monoclinic Cs2RbTl3I6 (space group C2/m) by vdW-DF-C09 => theoretical energy gap 3.03 eV
CH4Bi2O (space group P-421m), at 3 GPa by rVV10 => theoretical energy gap 0.00 eV